Calculated properties

rev-vdW-DF2//r²SCAN+rVV10 predicts that the reaction Zn (adatom) + Ga (top layer) → Zn (top layer) + Ga (adatom) (an adatom's exchange into the top layer) on bare GaN(10-10) surface (1.32 nm² cell) (remark: not checked against measurements) has an energy barrier of 1.23 eV and a reverse activation barrier Ea(rev) of 1.39 eV.

r²SCAN on HSE06 geometries predicts that arsenic at the aluminum position (As_{Al}) in AlN (charge -1, spin 1/2, about Cs symmetry, nucleus: N with 3 Al at 1.82 to 1.83 Å, 2.49 Å from the atom with the most spin) (remark: this charge is never the stable one) has a ¹⁴N NQCC of 0.72 MHz and an integrated spin magnetization in the atom's Voronoi volume of 0.212 electrons.

r²SCAN-D4//ωB97X-D3(BJ) gives the F-loss channel forming GaI⁻ in DEA to gaseous GaFI (remark: not checked against measurements) a 0 K thermochemical threshold energy of 2.85 eV.

r²SCAN+rVV10 predicts that the reaction Si-CH3 + H2 → Si-H + CH4 of one molecule with one Si-CH3 bond in organosilicate glass (SiCOH) with CH3/Si = 1/3 (Si30C10O55H30 model) (at one 1.83 Å bond picked for a low transition state, with the attacked Si bonded to 3 O and 1 C, and the leaving C to 3 H and 1 Si at angles of 107°, 112° and 113° to the bond, in the product) (remark: the glass is a bond-switching model) has a r(Si_attacked–H_mol) for the molecule's attacking atom of 1.46 angstrom.

B2GP-PLYP-D3(BJ)//ωB97X-D3(BJ) gives the gas-phase dissociative ionization e⁻ + Si(SiH3)F3 → Si(SiH3)F2 + F⁺ + 2 e⁻ (remark: not checked against measurements) a 0 K thermochemical threshold energy of 24.15 eV.

unimolecular rate theory on ωB97M(2)//PBE0-D3(BJ) predicts that gaseous CH3CH(CH3)NC(CH3)NC(CH3)CH3 (10 Pa in 100 Pa of N2) (remark: the same calculation in ωB97M-V missed its lab check on main-group rates; faster routes may be missing) has a log10 of an upper bound on the total one-step unimolecular decomposition rate in s⁻¹ at 100 °C of -25.3, a log10 of an upper bound on the total one-step unimolecular decomposition rate in s⁻¹ at 200 °C of -15.5, a log10 of an upper bound on the total one-step unimolecular decomposition rate in s⁻¹ at 300 °C of -9.2, a log10 of an upper bound on the total one-step unimolecular decomposition rate in s⁻¹ at 400 °C of -4.7 and a minimum possible temperature for the overall single-step unimolecular decomposition rate to reach 0.01 s⁻¹ of 480 °C.

DD-r²SCAN predicts that a mercury substitutional (Hg_{C}) in diamond (C) (in its lowest form at each charge) has a min eig(Pij), elastic dipole tensor, q = -1, EF − E_VBM = 0 (positive for expansion) of 41.2 eV, a second-largest principal value of the elastic dipole tensor Pij at q = -1 with the Fermi level at the valence band edge (positive sign for expansion) of 55.6 eV and an elastic dipole tensor, max. principal value (q = -1, EF at VBM, > 0 for expansion) of 55.6 eV.

rev-vdW-DF2 gives hfac ligand transfer from BH2OC(CF3)(CHC(CF3)(O))* to the Rh(211) surface to give BH2* (hfac: hexafluoroacetylacetonate) (remark: this method missed its lab check) a transition-state energy relative to the adsorbed reactant of 1.25 eV and an ETS − E(gas-phase reactant) of -1.63 eV.

RPBE on r²SCAN+rVV10 geometries predicts that isolated Li atom on substrate-free 1T-HfS2 single layer with a cross-layer S vacancy pair on nearest-neighbour top and bottom sites (remark: the same calculation in r2SCAN+rVV10 missed its lab check) has an energy of the transition state for crossing the sheet, with the free atom as zero of -0.44 eV and a saddle-point energy for permeation through the sheet, relative to an adatom on the pristine sheet of 2.16 eV.

ωB97M-V//ωB97X-D3(BJ) predicts that the gas-phase dissociative ionization e⁻ + SiCl3(OPh) → SiCl3 + OPh⁺ + 2 e⁻ (remark: not checked against measurements) has a 0 K thermochemical threshold energy of 12.80 eV.

ωB97M-V//ωB97X-D3(BJ) gives the gas-phase dissociative electron attachment e⁻ + Ti(C5Me5)(OMe) → Ti(C5Me5)⁻ + OCH3 (remark: not checked against measurements; a ground state's spin is unsure) a 0 K thermochemical threshold energy of 4.42 eV.

harmonic transition-state theory on rev-vdW-DF2 predicts that the reaction Ni(iPr-dad)2* + O* → Ni(CH3CH(CH3)NCHCHNC(CH3)CH3)(iPr-dad)* + OH* on Ni(111) (iPr-dad: 1,4-diisopropyl-1,4-diazabutadiene) (remark: this method missed its lab check on barriers; a lower minimum lies just before the saddle) has a log10 of the forward rate constant in s⁻¹ at 200 °C, per site at unit coverages of 11.3, a log10 of the forward rate constant in s⁻¹ at 300 °C, per site at unit coverages of 11.3 and a log10 of the forward rate constant in s⁻¹ at 400 °C, per site at unit coverages of 11.3.